Within r²SCAN+rVV10, YN(100) on a Ca2ZnN2(001) substrate is found to have a work of separation of 2.40 J/m², a shortest distance across of 2.36 Å and an interface dipole of 1.90 eV. 1T'-MoTe2(001) on a ThP(100) substrate was studied in r²SCAN+rVV10, where its work of separation equals 0.89 J/m², its shortest distance across equals 3.13 Å and its contact potential equals 1.77 eV. Within r²SCAN+rVV10 with dielectric-dependent hybrid r²SCAN band edges, AlSb(100) covered by ZnTe(100), fit 2 is found to have a valence offset (film less substrate) of -0.08 eV. Er3Si5 on Si(001), with segregated F was studied in DFT-r2SCAN, where its interface energy equals -0.06 J/m². Within r²SCAN+rVV10, P6/mmm YSi2(11-20) on Pnma GeSe(100) (remark: this method failed a lab check: work of separation) is found to have a work of separation of 0.66 J/m². Within HSE06 with r²SCAN's spin-orbit shift, the SnSe2/WSe2 vdW heterojunction is found to have a computed lower sheet's gap of 1.720 eV and a computed upper sheet's gap of 1.452 eV. Within r²SCAN with HSE06 band edges, a NbCrN/Si(111) stack (remark: this method failed its lab check) is found to have an electron barrier of 0.49 eV and a hole barrier of 0.63 eV. Bi in place of Si at the interface of C49-TiSi2(131) on Si(111) (1.3×10¹⁴ per cm²) was studied in DFT-r2SCAN (remark: an idealized interface; this method failed its lab check), where its electron barrier equals 0.53 eV and its hole barrier equals 0.25 eV. Ga(100) on a MgTe(10-10) substrate was studied in r²SCAN+rVV10, where its shortest distance across equals 2.76 Å and its interface dipole equals -0.24 eV. the rutile-structured TiO2(110)–La(111) interface was studied in r²SCAN+rVV10, where its spacing equals 1.25 Å. Within DFT-r2SCAN, a TiSb2/SiGe(110) stack is found to have an interface energy of 0.96 J/m². Mo2GaC(0001) on a MgMoN2(10-10) substrate was studied in r²SCAN+rVV10 (remark: this method failed a lab check: work of separation), where its work of separation equals 2.21 J/m².